Computed values

At the PW6B95-D3(BJ)//ωB97X-D3(BJ) level, MoOCl₃ + N₂H₄ → Mo(NH₂NH)(OH)Cl₃ (addition, gas phase) (remark: not checked against measurements) shows a ΔH‡(298 K) relative to separated reactants on the doublet surface of 38.0 kJ mol⁻¹.

At the PW6B95-D3(BJ)//ωB97X-D3(BJ) level, Ga(CH₃)₃ + NH₂ → Ga(CH₂)(CH₃)₂ + NH₃ (abstraction, gas phase) (remark: the same calculation in ωB97M-V missed its lab check on activation energies) shows a ΔH‡(298 K) relative to separated reactants on the doublet surface of 12.6 kJ mol⁻¹.